[r²SCAN] ReAlSi [Cmcm]: V/N = 13.4 Å3/atom
[r²SCAN] monoclinic Sr₂(PO₄)I [P2₁/c, #14]: V/N = 20.0 Å3/atom